DFT results

We ran PBEsol ΔSCF on r2SCAN geometries on In-site Cd (Cd(In)) in cubic InP in F-43m (charge -1, atom: P with 3 In at 2.53 Å and 1 Cd at 2.55 Å, 2.5 Å from the defect) (remark: such values missed their lab check, which had only other elements; one k-point can split like atoms by about 0.3 eV) and found that its P 2p XPS chemical shift relative to the defect-free host is -0.46 eV.